First-principles data

pristine C54 TiSi2(001), surface Ti atom (bonded to 8 Si, and to Cl and Ta of the adsorbate; level with the adsorbate-free surface's top heavy atom; one of 2 alike) beside intact adsorbed TaCl5, surface coverage 0.64 nm⁻² / r2SCAN ΔSCF on r2SCAN+rVV10 geometries (remark: its lab check passed, but had no case like this; the thin slab distorts; the surface is metastable, as it has a lower form; at best metastable, as a reacted form is lower) / Ti 2p3/2 CLS relative to the substrate component: 0.62 eV / initial-state part of BE(Ti 2p3/2) − BE(substrate Ti 2p3/2): 0.88 eV / final-state contribution to the Ti 2p3/2 core-level shift relative to the substrate peak: -0.26 eV
clean TiN(100) slab, surface Ti atom (bonded to 5 N, and to Cl of the adsorbate; 0.1 Å below the adsorbate-free surface's top heavy atom; one of 3 alike) beside reacted Si(nPr)Cl3 (split into C3H7Cl2Si (on Ti) and Cl (on Ti)), surface coverage 0.86 nm⁻² / PBEsol ΔSCF on r2SCAN+rVV10 geometries (remark: its lab check passed, but had no case like this; other products may be lower) / Ti 2p3/2 CLS relative to the substrate component: 0.19 eV